Calculated properties

Compound & Symmetry & Case & Theory & Remark & Result \\
\hline
InGaNBi & No. 156 & - & HSE06 & - & calculated band gap 0.00 eV \\
Li7O2I3 & I4/mmm & - & MACE-MPA-0 (machine-learned potential) & - & formation energy -1.57 eV per atom \\
ZrGa2 & P6/mmm & +3% shear strain between [0001] and [11-20] & SOGGA & doubtful & Fermi-surface average of v$_{F}$ 4.905 10⁵ m/s \\
titanium gold nitride (Ti3AuN) & Pm-3m, cubic & +1% (001) biaxial strain & PET-OMat-S (machine-learned potential) & without LO-TO splitting & highest Γ-point phonon frequency 654 cm⁻¹ \\